Computed values

Task: estimate the rev-vdW-DF2 result for the (10-10) facet of InScS<sub>3</sub> (indium scandium sulfide) [P6<sub>3</sub>/mmc, no. 194] (10.8 Å film).
Answer: IP 5.9 eV

Q: What does PBE+D3(BJ) give for Cl at the S position (site 2 of 3) in WNbS<sub>3</sub>Te [P3m1, no. 156] (1 in 12) (remark: doubtful)?
A: The mean density of states in a window of roughly ±0.4 eV centred on E<sub>F</sub> is 0.623 states/eV per atom.

Q: What does DFT-PBEsol give for hexagonal La2O3 [P-3m1]?
A: The average high-frequency dielectric constant is 4.865.
When it is measured, the electronic permittivity is 4 (refractive index squared).

Q: What does DFT-PBE give for Lu2O3 [R-3c] (remark: doubtful: it includes the strain energy of another functional's geometry)?
A: The formation energy is -3.5 eV per atom.
In the lab, Lu2O3 (cubic, Ia-3) shows a formation enthalpy of -1878.2 kJ/mol (298 K).

Task: estimate the DFT-r2SCAN result for a 2D slab of MoSeTe [P-3m1, no. 164] (3 layers) (remark: doubtful).
Answer: E<sub>vac</sub> − E<sub>CBM</sub> 4.5 eV

Task: estimate the DFT-PBE result for a 2D slab of ordered W<sub>0.5</sub>Mo<sub>0.5</sub>S<sub>2</sub> [C2/m, no. 12] (2 layers).
Answer: IP 5.2 eV

Q: What does DFT-r2SCAN give for the (11-20) facet of Mg<sub>2</sub>Sn<sub>2</sub>As<sub>3</sub> (magnesium tin arsenide) [R3m, no. 160] (8.1 Å film)?
A: The IP is 4.7 eV.

Task: estimate the AM05 result for the (10-10) facet of C14 Laves phase YRe<sub>2</sub> (4.7 Å film).
Answer: mean density of states in a window of roughly ±0.2 eV centred on E<sub>F</sub> 0.942 states/eV per atom

Q: What does DFT-r2SCAN give for ordered Mg<sub>0.5</sub>Zn<sub>0.5</sub>O [P-6m2, no. 187]?
A: The calculated max. energy gap near E<sub>F</sub> is 1.781 eV and the calculated gap between the highest occupied and lowest unoccupied levels is 1.781 eV.
In experiments on Mg0.5Zn0.5O (alloy), the band gap is 4.5 eV (film).

Task: estimate the DFT-PBEsol result for a neutral Al-on-Ga antisite in Zn2Ga3AlO8 [R-3m] (28-atom cell).
Answer: avg. 1NN radial relaxation around the defect (+ outward, − inward) -0.057 Å and largest atomic shift in the host crystal 0.063 Å

Task: estimate the rigid-ion Morse (force field) result for BaCa3Ti4O12 [Im-3m] (remark: doubtful: the cell and its end members may not have kept one structure).
Answer: BaTiO<sub>3</sub>–CaTiO<sub>3</sub> mixing energy (Pm-3m endmembers as reference) 9.467 meV/atom

Task: estimate the DFT-PBE result for a neutral vacant Mo site in a sheet of MoSTe (under +1% of biaxial strain in its plane, 36-atom cell, from the pure elements) (remark: doubtful).
Answer: ΔE<sub>f</sub> 4.6 eV